{"compound": "amorphous SiO2 surface with an OH density of 4.1 nm⁻²", "system": "reaction O-H* + Si(NCO)4 → O-Si(NCO)3* + HNCO, surface cell area 1.45 nm², p = 10 Pa", "method": "transition-state theory on r²SCAN+rVV10", "remark": "not checked against measurements; one patch of a glass that a learned potential made; the slab has a lower form", "Arrhenius activation energy of desorption of the gaseous product (250 °C) [eV]": 0.49, "log10 of the prefactor of desorption of the gaseous product in s⁻¹ (250 °C)": 16.8, "log10 of the rate constant of desorption of the gaseous product in s⁻¹ (250 °C)": 12.1}